Simulation summary

Task: estimate the r2SCAN result for Mn3ClF (P3m1).
Answer: formation energy -1.07 eV per atom